Computed values

compound, space group, theory, formation energy from the elements [eV per atom]
Cd3Sb2O8, "C2/m, No. 12", r2SCAN, -1.4